a single W adatom on Al(111) with Pt in a quarter of its top layer was studied in PBEsol (remark: the same calculation in r2SCAN+rVV10 missed its lab check on metal adatoms; a lower site may have been missed; the adatom is metastable, as it's lower once it enters or rearranges the surface; the added element's arrangement is assumed), where its ΔE_ads from the free atom (negative = exothermic) equals -4.285 eV.